First-principles data

When Y2AlSiC [P21/m] is calculated with r2SCAN, the orbital-resolved DOS at E_F for Y 4d (eV⁻¹ per Y atom) is 0.53, the orbital-resolved DOS at E_F for Al 3p (eV⁻¹ per Al atom) is 0.26, the orbital-resolved DOS at E_F for Si 3p (eV⁻¹ per Si atom) is 0.16 and the orbital-resolved DOS at E_F for C 2p (eV⁻¹ per C atom) is 0.10.
We ran r2SCAN on Ca8CuZn2 [C2/m] and found that its elastic modulus c11 is 34.0 GPa, its elastic modulus c12 is 17.0 GPa, its elastic modulus c13 is 17.4 GPa, its elastic modulus c22 is 38.9 GPa, its elastic modulus c23 is 19.0 GPa and its elastic modulus c33 is 39.0 GPa.
When YRu2B2 [Fddd] is calculated with r2SCAN, the R(450 nm) is 46 %, the R(550 nm) is 51 %, the R(633 nm) is 52 % and the R(650 nm) is 53 %.
We ran r2SCAN on Na3Pr(BO3)2 [P21/c] and found that its compression modulus is 66 GPa.
We ran r²SCAN+rVV10 on ordered PbTe0.25Se0.75 [Cmmm] and found that its NN Pb–Se separation is 3.05 Å and its NN Pb–Te separation is 3.18 Å.
When Sr4Pd3Cu [Pmm2] is calculated with r2SCAN, the elastic modulus c44 is 25.2 GPa, the elastic modulus c55 is 21.3 GPa and the elastic modulus c66 is 23.9 GPa.
We ran r2SCAN on CePdSb2 [P4/nmm] and found that its density of states at the Fermi level with spin-orbit coupling is 0.78 per eV per atom.
When LaCoAsN [P4/nmm] is calculated with r2SCAN, the interband ε_2 at 3 eV is 10 and the interband ε_2 at 5 eV is 7.4.
We ran r2SCAN on CaNi3Ge2 [P6/mmm] and found that its orbital-resolved DOS at E_F for Ca 3d (eV⁻¹ per Ca atom) is 0.44, its orbital-resolved DOS at E_F for Ni 3d (eV⁻¹ per Ni atom) is 0.72, its orbital-resolved DOS at E_F for Ge 4s (eV⁻¹ per Ge atom) is 0.053 and its orbital-resolved DOS at E_F for Ge 4p (eV⁻¹ per Ge atom) is 0.41.
We ran r2SCAN on Ca2Ir2Si2B [C2/m] and found that its V_zz at the B nucleus is -2.62 ×10²¹ V/m², its η of the EFG at B is 0.29, its B quadrupolar coupling magnitude is 2.57 MHz and its highest NQR transition frequency for B is 1.30 MHz.
We ran r2SCAN on GdScGe [I4/mmm] and found that its R(450 nm) is 43 %, its R(550 nm) is 48 %, its R(633 nm) is 50 % and its R(650 nm) is 49 %.
We ran r2SCAN on Zr2Ir5Ga [Pbam] and found that its V/N is 15.6 Å3/atom.
When LiNiPa2S5 [Cmc21] is calculated with HSE06, the magnitude of the largest Ni magnetic moment within atomic spheres is 0.86 Bohr magnetons and the magnitude of the largest Pa magnetic moment within atomic spheres is 0.85 Bohr magnetons.
When Mg2Sn3 [Imma] is calculated with r2SCAN, the heat of formation is -0.01 eV atom⁻¹.
We ran r2SCAN on Sc2CuSi2 [C2/m] and found that its V/N is 16.5 Å3/atom.
We ran r2SCAN on CuCdPdO4 [Imma] and found that its CBM effective mass is 0.46 m0.
When Rb3K2InBr6 [C2/m] is calculated with r²SCAN+rVV10 shifted to the HSE06 gap, the static index of refraction (electronic only) is 1.73, the high-frequency dielectric constant is 2.98, the refractive index n (λ = 589 nm) is 1.77, the double refraction at long wavelengths is 0.006, the birefringence (λ = 589 nm) is 0.005 and the Abbe value is 22.
We ran r2SCAN on CdZnSi2As4 [I-4] and found that its elastic shear modulus is 40.8 GPa, its Young's modulus is 103 GPa, its Poisson's ratio (μ) is 0.26, its density is 4.88 g/cm3, its bulk modulus B is 72.2 GPa and its Ranganathan–Ostoja-Starzewski anisotropy index is 0.57.
When Ca(N2H4)2(BH4)2 [C2/m] is calculated with r²SCAN+rVV10, the m_e* (DOS) is 1.1 m0, the effective density of states in the conduction band at 300 K is 2.9e+19 cm⁻³, the energy distance from the lowest conduction band to the next is 0.23 eV, the hole effective mass is 3.1 m0, the density of states effective mass of holes is 5.8 m0 and the valence-band effective DOS at 300 K is 3.5e+20 cm⁻³.
We ran r2SCAN on Sc2TiGaC [P4/mmm] and found that its interband ε_2 at 0.5 eV is 0.50, its interband ε_2 at 0.75 eV is 1.2, its interband ε_2 at 1 eV is 6.0, its interband ε_2 at 1.25 eV is 14, its interband ε_2 at 1.5 eV is 17 and its interband ε_2 at 2 eV is 21.
We ran r2SCAN on CaIrF6 [C2/m] and found that its V_zz at the Ca nucleus is -1.62 ×10²¹ V/m², its η of the EFG at Ca is 0.14, its Ca quadrupolar coupling magnitude is 1.59 MHz and its highest NQR transition frequency for Ca is 0.341 MHz.
When C6H8CuN6O8 [P21/c] is calculated with HSE06, the calculated energy gap is 3.73 eV.
We ran r2SCAN on Ba2CuGa3 [Pmm2] and found that its magnetic polarization J is 0.048 T and its DOS spin polarization at E_F is -35 %.
We ran r2SCAN on strontium metatantalate [P-31m] and found that its B/G is 2.23, its P-wave velocity V_P is 4.90 km s⁻¹, its transverse acoustic velocity is 2.59 km s⁻¹, its average elastic wave velocity v_m is 2.90 km s⁻¹, its θ_D is 355 K and its κ_min is 0.95 W/(m·K).
We ran r²SCAN+rVV10 on TlCuHgS2 [P2/c] and found that its energy separation ΔE to the next valence band is 0.65 eV.
We ran r²SCAN+rVV10 on Tl2CeSnTe4 [P2/m] and found that its V/N is 34.6 Å3/atom.
When C3H12Ga2N2Se7 [P21] is calculated with r²SCAN+rVV10 shifted to the HSE06 gap, the n (λ = 589 nm, E at 16° to c) is 2.15, the refractive index for 589 nm light polarised at an angle of 18° to the a-axis is 2.34 and the b-axis refractive index at 589 nm is 2.52.
When TiRuPtGa [I-4m2] is calculated with r2SCAN, the resistivity × MFP, worst axis is 99.6 ×10⁻¹⁶ Ω m².
We ran r2SCAN on the 119Sn Mössbauer spectrum of Y12Cu6Sn [Im-3] and found that its isomer shift at Sn nuclei (CaSnO3 or SnO2 standard) is 1.66 mm/s and its electric quadrupole splitting at the tin nucleus is 0.00 mm/s.
We ran r²SCAN+U on Pb2MgPuO6 [P21/c] and found that its Pu local moment is 2.04 Bohr magnetons.
We ran r2SCAN on La2Pt4GaP3 [P-4m2] and found that its heat of formation is -1.11 eV atom⁻¹.
When KSr2AcS4 [P2/m] is calculated with r²SCAN+rVV10, the mean K Bader volume is 19.4 Å³, the mean Sr Bader volume is 19.2 Å³, the mean Ac Bader volume is 25.4 Å³ and the mean S Bader volume is 36.0 Å³.